* reaction [Co(H<sub>2</sub>O)<sub>6</sub>]³⁺ + SO<sub>4</sub>²⁻ ⇌ [Co(SO<sub>4</sub>)(H<sub>2</sub>O)<sub>5</sub>]⁺ + H<sub>2</sub>O in aqueous solution, ligand, in any protonation state: sulfate: ωB97M-V/C-PCM//B3LYP-D4 with no outer waters (remark: the same calculation in ωB97M-V/SMD missed its lab check) decadic logarithm of the complexation constant at 25 °C 33.9
* gaseous Mg(OEt)⁻, anion of: ethoxomagnesium: ωB97M-V//ωB97X-D3(BJ) lowest-energy spin multiplicity 1
* gaseous MoCl5(NHMe2)⁻, triplet, anion of: pentachloro(dimethylamine)molybdenum: ωB97X-D3(BJ) shortest distance from the central molybdenum atom to a ligand chlorine atom 2.287 Å, longest Mo–Cl distance from the central atom to a ligand 2.394 Å, molybdenum–nitrogen distance 2.307 Å, min ∠Cl-Mo-Cl 87 degrees, largest chlorine–molybdenum–chlorine bond angle 176 degrees, θ<sub>min</sub>(Cl–Mo–N) 78 degrees
* a free-standing (100) film of 8 cation layers cut from rock salt (Fm-3m) MgO, 2×2 cell, with 2 HF taken up on each face per 35 Å² cell: r2SCAN+rVV10 (remark: not checked against measurements) relative change in interlayer spacing from the bulk value for cation layers 1 and 2 (layer 1 at the surface, mean of the two faces) 3.8 %, relative change in interlayer spacing from the bulk value for cation layers 2 and 3 (layer 1 at the surface, mean of the two faces) -0.2 %, relative change in interlayer spacing from the bulk value for cation layers 3 and 4 (layer 1 at the surface, mean of the two faces) 0.1 %, relative change in interlayer spacing from the bulk value for cation layers 4 and 5 (layer 1 at the surface, mean of the two faces) 0.0 %
* reaction TaNI* + H* → TaN* + HI* on N-terminated ε-TaN(10-11): r2SCAN+rVV10//rev-vdW-DF2 (remark: this method puts whole depositions too far uphill) ΔE<sub>r</sub> (each adsorbed species calculated separately) 2.66 eV
* C<sub>2</sub>H<sub>4</sub>* → CH<sub>2</sub>CH* + H* on Al/Rh-terminated RhAl(110): optB88-vdW//rev-vdW-DF2 (remark: the same calculation in rev-vdW-DF2 missed its lab check) forward barrier E<sub>a</sub>,fwd, referenced to the adsorbed reactant 0.83 eV, E<sub>a</sub>,app (from the gas-phase reactant) -0.20 eV
* gas-phase dissociative ionization e⁻ + ZnMe(NEt2) → Zn(NEt2) + CH3⁺ + 2 e⁻: ωB97M-V//ωB97X-D3(BJ) (remark: not checked against measurements) thermodynamic threshold (T = 0 K) 13.05 eV
* InGaZnO4 in P2/m, Au on Ga's site, Ga and Zn ordered in rows, charge +1, spin 1/2, about Cs symmetry, nucleus: Zn with 4 O at 1.95 to 2.00 Å, 2.0 Å from the atom with the most spin, mean of 2 alike: PBEsol on HSE06 geometries Voronoi spin population of the atom 0.020 electrons
* amorphous In-Ga-Zn-O (In:Ga:Zn = 4:1:1), 13 O atoms (those within 4 Å of the defect) at an O vacancy (charge +2; the missing O was bonded to 3 In and 1 Zn; nearest metals In at 2.4 Å, In at 2.4 Å, In at 2.5 Å, Zn at 2.5 Å and Zn at 3.2 Å): r2SCAN (remark: not checked against measurements; a learned potential made the glass; without the cell's charged background, about 0.2 eV higher per unit of positive charge) average initial-state O 1s BE shift vs. the same atoms in the defect-free cell 0.23 eV
* HF<sub>2</sub>⁻-induced Si–O bond scission in Si(CH<sub>3</sub>)(OH)<sub>2</sub>–OH (low-k OSG cluster model) in aqueous solution, 3 further explicit waters, etchant at 1 mol/L, associative path: PBE0-D3(BJ)/SMD//B3LYP-D4 (remark: this method missed its lab check) free energy of the third transition state (Si-O bond breaking) with respect to the isolated reactants at 25 °C 45.4 kJ/mol, ΔG<sub>PC</sub> relative to isolated reactants (T = 25 °C) 2.1 kJ/mol
* bare CoSi2(111), ending in a Si-Co-Si trilayer, N atom (in C8H21N2Si; bonded to 2 C and Si, and to Si of the surface; one of 2 alike) of reacted SiH2(NEt2)2 (split into C8H21N2Si (on Co and Si) and H (on Co)), coverage 0.91 per nm²: PBEsol ΔSCF on r2SCAN+rVV10 geometries (remark: not checked against measurements; other products may be lower) core-level N 1s binding-energy shift (relative to N bonded to 2 C and Si in gaseous SiH2(NEt2)2, after adding the adsorbate-free surface's work function) 0.99 eV
* hydrolytic scission of the Si–N linkage of SiF<sub>3</sub>-N(SiH<sub>3</sub>)<sub>2</sub>, a molecular model of silicon nitride, facilitated by 1,2-diaminoethane in aqueous medium, 3 further explicit waters, etchant at 1 mol/L, associative path: r2SCAN-D4/SMD//B3LYP-D4 (remark: this method missed its lab check; the change with temperature is unreliable; ωB97M-V's Si-N barriers are far below those from measured etch rates) decadic logarithm of the Eyring–Polanyi rate per bond in s⁻¹ at 80 °C with etchant at 1 mol dm⁻³ 7.0
* InN (indium mononitride), substitutional Hf impurity at the In site: HSE06 + a hydrogenic model with r2SCAN's band mass (remark: an unsure finite-size correction; spin-orbit coupling matters here, and is left out; less sure for a partly filled d or f shell; this method missed its lab check) (0/+) thermodynamic transition level above the valence band edge 0.68 eV, donor ionization energy (0/+) 0.00 eV
* amorphous In-Ga oxide (In:Ga = 1:5), Ga atom (bonded to 4 O; 3.23 Å from the defect) at an O vacancy holding one H (charge +1; as H on metal; the missing O was bonded to 3 Ga; nearest metals Ga at 1.8 Å, Ga at 2.2 Å, Ga at 2.3 Å, Ga at 2.8 Å and Ga at 3.4 Å): r2SCAN (remark: not checked against measurements; a learned potential made the glass; without the cell's charged background, about 0.2 eV higher per unit of positive charge; with the core hole its sign may differ) initial-state Ga 1s binding energy relative to the average for gallium in the defect-free film 0.00 eV, change in the atom's initial-state Ga 1s binding energy on introducing the defect 0.14 eV
* gaseous RhH(acac)(NH2)(CO), acac: acetylacetonate: ωB97X-D3(BJ) (remark: a species has a lower, rearranged form) net dipole moment 2.56 D
* amorphous In-Ga-Zn-O (In:Ga:Zn = 5:1:3), O atom (bonded to 2 In and 1 Ga; 3.04 Å from the defect) at interstitial H (charge -1; as a hydroxyl; nearest metals Ga at 2.4 Å, Ga at 2.5 Å, In at 2.6 Å, Zn at 3.0 Å and In at 3.1 Å): LAK on r2SCAN geometries (remark: such values missed their lab check; a learned potential made the glass; it may ionize in a larger cell; metals trap two of the electrons, and in HSE06 such forms are almost never as stable as charge +1; includes a lasting rearrangement of the glass) NQCC C_Q for ¹⁷O 5.03 MHz
* the reaction SiCl3F* → SiCl3* + F* on Si-terminated PtSi(011) (axes b < a < c): rev-vdW-DF2 F-Si separation at the saddle point for the dissociating bond 1.79 Å, ν<sub>imag</sub> of the transition state (magnitude, slab frozen) 128 cm⁻¹, q<sub>Bader</sub>(ads) at the TS -0.50 e, ZPE correction to the forward barrier -0.05 eV
* peroxide center from intrinsic hole trapping (q = +2) in amorphous indium-gallium-zinc oxide with a metal atom ratio of 1:1:2, on atoms within a few Å of an O site at the top of the valence band, originally bonded to Ga at 1.82 Å, Zn at 1.90 Å, Zn at 2.03 Å, Zn at 2.22 Å, Fermi level at the conduction band minimum, against the perfect film: HISS (remark: a learned potential made the glass; not checked against measurements, and a related check on crystals missed; one site in one model) formation energy of the defect in the +2 charge state 4.58 eV
* one Ru atom on free-standing graphene with a 21.8° tilt boundary of pentagons and heptagons, where it lands: r2SCAN+rVV10 Bader effective charge of Ru, positive for electron loss 0.59 e, Hirshfeld spin moment of Ru 1.99 μ_B, net magnetic moment (spin) 2 μ_B, r<sub>min</sub>(Ru–C) 2.25 Å
* gaseous W(NtBu)2(OEt)2: PBE0-D3(BJ) permanent electric dipole moment 1.26 D, E(HOMO) -6.37 eV, computed HOMO-LUMO energy gap 6.10 eV, zero-point vibrational energy 1034.9 kJ/mol, S°(298 K) 673 J/(mol K), harmonic IR peak position of the most intense band 1140 cm⁻¹
* BH<sub>3</sub> on a (2×2)-O overlayer at fcc hollows on Ir(111), θ_O = 1/4 ML, coverage 0.98 per nm², intact: RPBE (remark: not checked against measurements; at best metastable, as a reacted form is lower in r2SCAN+rVV10) binding energy relative to ½ B<sub>2</sub>H<sub>6</sub> (negative = more stable than ½ B<sub>2</sub>H<sub>6</sub>) -0.16 eV
* NH adsorbed on hydroxylated monoclinic HfO<sub>2</sub>(-111) with 2.3 × 10¹⁴ terminal and 2.3 × 10¹⁴ bridging OH per cm², coverage 0.76 per nm², intact: ωB97M-V//r2SCAN+rVV10 (remark: not checked against measurements) ΔE<sub>ads</sub> (negative means binding) -2.05 eV
* amorphous gallium zinc oxide with an atomic Ga:Zn ratio of 1:2, Zn atom (bonded to 4 O; 2.35 Å from the defect) at interstitial H (charge -1; as a hydroxyl; nearest metals Ga at 2.3 Å, Zn at 2.4 Å, Ga at 2.7 Å, Ga at 2.8 Å and Zn at 2.9 Å): LAK on r2SCAN geometries (remark: such values missed their lab check; a learned potential made the glass; metals trap two of the electrons, and in HSE06 such forms are almost never as stable as charge +1) zinc-67 quadrupolar coupling C_Q -17.3 MHz
* Dy<sub>2</sub>O<sub>3</sub> (dysprosium sesquioxide) in Ia-3, No. 206, substitutional N impurity at the O site: HSE06 (remark: not checked against measurements) emission FWHM at room temperature for electron capture in charge state 0 0.63 eV